We ran RPBE + a wind-force scattering model on the jump of one solute Mn atom into a neighboring Al vacancy in Al (Fm-3m, No. 225) (2.83 Å jump with fractional vector 0, 0.5, 0.5) (remark: the same calculation in r2SCAN missed its lab check; the functionals differ widely) and found that its electron-wind coefficient K = Z*_wind ρ for current along the jump (negative for a push along the electron flow) is -302 uOhm cm.
When the jump of one host Al atom into a neighboring Al vacancy in Al2La (Fd-3m) (2.88 Å jump with fractional vector 0, 0.25, 0.25) is calculated with LAK + a wind-force scattering model (remark: the same calculation in r2SCAN missed its lab check; its sign is often wrong in transition metals), the electron-wind coefficient K = Z*_wind ρ for current along the jump (negative for a push along the electron flow) is -173 uOhm cm.
We ran LAK + a wind-force scattering model on the jump of one solute Cu atom into a neighboring W vacancy in W (Im-3m, No. 229) (2.74 Å jump with fractional vector 0.5, 0.5, 0.5) (remark: the same calculation in r2SCAN missed its lab check; its sign is often wrong in transition metals) and found that its electron-wind coefficient K = Z*_wind ρ for current along the jump (negative for a push along the electron flow) is -115 uOhm cm.
We ran PBEsol + a wind-force scattering model on the jump of one solute Pt atom into a neighboring Ir vacancy in Ir (Fm-3m, No. 225) (2.72 Å jump with fractional vector 0, 0.5, 0.5) (remark: the same calculation in r2SCAN missed its lab check; the calculated sign isn't robust; its sign is often wrong in transition metals) and found that its electron-wind coefficient K = Z*_wind ρ for current along the jump (negative for a push along the electron flow) is -1 uOhm cm.
We ran LAK + a wind-force scattering model on the jump of one solute Ge atom into a neighboring Au vacancy in Au (Fm-3m) (2.92 Å jump with fractional vector 0, 0.5, 0.5) (remark: the same calculation in r2SCAN missed its lab check) and found that its electron-wind coefficient K = Z*_wind ρ for current along the jump (negative for a push along the electron flow) is -471 uOhm cm.
When the jump of one host Rh atom into a neighboring Rh vacancy in RhSi (Pnma, No. 62) (2.84 Å jump with fractional vector -0.5, 0, -0.1) is calculated with LAK + a wind-force scattering model (remark: the same calculation in r2SCAN missed its lab check; may be far off, as the crystal has few carriers; the calculated sign isn't robust; its sign is often wrong in transition metals), the electron-wind coefficient K = Z*_wind ρ for current along the jump (negative for a push along the electron flow) is 5 uOhm cm.
When the jump of one solute Cu atom into a neighboring Ru vacancy in Ru (P63/mmc, No. 194) (2.7 Å jump with fractional vector 1, 1, 0) is calculated with PBEsol + a wind-force scattering model (remark: the same calculation in r2SCAN missed its lab check; the calculated sign isn't robust; its sign is often wrong in transition metals), the electron-wind coefficient K = Z*_wind ρ for current along the jump (negative for a push along the electron flow) is 1 uOhm cm.
When the jump of one host Si atom into a neighboring Si vacancy in TaSi2 (P6222, No. 180) (2.83 Å jump with fractional vector 0.32, -0.37, 0) is calculated with LAK + a wind-force scattering model (remark: the same calculation in r2SCAN missed its lab check; the calculated sign isn't robust; its sign is often wrong in transition metals), the electron-wind coefficient K = Z*_wind ρ for current along the jump (negative for a push along the electron flow) is -22 uOhm cm.
We ran LAK + a wind-force scattering model on the jump of one host Os atom into a neighboring Os vacancy in Os2Al3 (I4/mmm) (3.11 Å jump with fractional vector 0, -1, 0) (remark: the same calculation in r2SCAN missed its lab check; its sign is often wrong in transition metals) and found that its electron-wind coefficient K = Z*_wind ρ for current along the jump (negative for a push along the electron flow) is -551 uOhm cm.
When the jump of one host Ir atom into a neighboring Ir vacancy in IrSi (Pnma) (3.04 Å jump with fractional vector 0, -0.5, -0.41) is calculated with PBEsol + a wind-force scattering model (remark: the same calculation in r2SCAN missed its lab check; the crystal distorts easily, so it may depend on the cell; may depend on the cell's size; its sign is often wrong in transition metals), the electron-wind coefficient K = Z*_wind ρ for current along the jump (negative for a push along the electron flow) is 201 uOhm cm.
We ran PBEsol + a wind-force scattering model on the jump of one host Ca atom into a neighboring Ca vacancy in CaSi (Cmcm, No. 63) (3.9 Å jump with fractional vector 0, 0, -1) (remark: the same calculation in r2SCAN missed its lab check; the calculated sign isn't robust) and found that its electron-wind coefficient K = Z*_wind ρ for current along the jump (negative for a push along the electron flow) is -54 uOhm cm.
When the jump of one host Si atom into a neighboring Si vacancy in WSi2 (I4/mmm, No. 139) (2.58 Å jump with fractional vector 0, 0, 0.33) is calculated with RPBE + a wind-force scattering model (remark: the same calculation in r2SCAN missed its lab check; the scattering model may not suit this case; its sign is often wrong in transition metals), the electron-wind coefficient K = Z*_wind ρ for current along the jump (negative for a push along the electron flow) is 59 uOhm cm.